Simulation summary

With PBEsol on r²SCAN geometries, we obtain for the mean line of the regular Mo atoms inside the electrode in a stack of amorphous Al2O3 between Mo(110) electrodes (remark: one small model of the interface; the stack has a lower, rebuilt form) a site-to-site standard deviation of the initial-state Mo 3d binding energy shift of 0.01 eV.